Calculated properties

PET-MAD-S 1.6 (machine-learned potential) gives a neutral lithium vacancy (V<sub>Li</sub>) in Be<sub>2</sub>Li in Fd-3m (48-atom cell, Be-rich) an energy of formation of 2.09 eV.
DFT-PBE predicts that the (10-10) surface of delafossite AgCrO2 in R-3m (4.4 Å film) (remark: not the ground state) has a magnetization M of 0.75 μB/atom.
DFT (LDA) predicts that a substitutional silicon impurity at the aluminum site (Si<sub>Al</sub>) in In<sub>2</sub>AlAs<sub>3</sub> in I-4m2 (1 in 5) (remark: doubtful: it includes the strain energy of another functional's geometry) has an energy of substitution of 1.75 eV.
rVV10 predicts that the (010) surface plane of IrPd<sub>2</sub>NiGe<sub>2</sub> in P2<sub>1</sub>/m (7.5 Å film) has a workfunction of 5.00 eV.
PBE+D3(BJ) predicts that an isolated sheet of InSb<sub>2</sub>Se<sub>4</sub>Br in C2/m (1 layer) has a mean nearest-neighbour (NN) spacing of 2.710 Å, an out-of-plane distance between the outermost atoms of 6.019 Å, a lattice parameter along the a axis of 4.015 Å and a cell parameter along the b axis of 17.03 Å.
PET-OMat-S (machine-learned potential) gives NiSnSb<sub>2</sub> in R3m an isotropic shear modulus μ (Hill approximation) of 8.77 GPa, a Young's modulus E in the Hill approximation of 24.88 GPa, a single-crystal elastic constant C11 of 68.38 GPa, a single-crystal elastic constant C12 of 47.35 GPa, a single-crystal elastic constant C13 of 39.80 GPa and a single-crystal elastic constant C33 of 69.79 GPa.
DFT-HSE06 predicts that the (11-20) surface plane of RbSrCO<sub>3</sub>F in P-6m2 (10.5 Å film) has a calculated E<sub>g</sub>^dir of 5.120 eV.
DFT-PBEsol predicts that the (11-20) surface plane of NbGeCSi in P3m1 (3.7 Å film) (remark: doubtful) has a density of states within about 0.2 eV of the Fermi energy of 0.583 states/eV per atom.